Calculated properties

* SnSSe (Cm): DFT (LDA) conduction-band effective mass 0.36 m_0
* InGa4Al3As8 (Pm): r2SCAN+D3(BJ) conduction-band effective mass 0.09 m_0
* BiSbBr6 (C2): DFT-PBE conduction-band effective mass 0.61 m_0
* BiSbSe2Te (C2/m): optB86b-vdW (remark: doubtful: the gap is so narrow that the bands may be inverted) conduction-band effective mass 0.10 m_0
* LaY5Nb2O14 (C2/m): DFT-PBE (remark: doubtful) conduction-band effective mass 1.70 m_0
* HfSn2SiO8 (P-1): DFT-PBEsol conduction-band effective mass 0.29 m_0
* r-BN: rev-vdW-DF2 conduction-band effective mass 0.51 m_0
* Hf2Zr2S4TeSe3 (P1): DFT (LDA) conduction-band effective mass 0.98 m_0
* InGaAl3As5 (Imm2): PBEsol+D3(BJ) conduction-band effective mass 0.08 m_0
* ordered AlP0.5As0.5 (R3m): DFT-PBE conduction-band effective mass 0.33 m_0
* ordered Mg0.5Cd0.5I2 (P21/m): PBE+D3 conduction-band effective mass 0.30 m_0
* Y3Ga2InN6 (Cm): DFT-PBEsol (remark: doubtful) conduction-band effective mass 0.20 m_0
* AlGaTeSe (P3m1): PBE+D3(BJ) conduction-band effective mass 0.13 m_0
* In2SeS (P-3m1): PBE+D3(BJ)-ATM conduction-band effective mass 0.10 m_0
* PbCdSSe (P63mc): DFT-PBE (remark: doubtful) conduction-band effective mass 0.17 m_0
* Ca2TiSnO6 (P4/mmm): rSCAN (remark: doubtful) conduction-band effective mass 1.89 m_0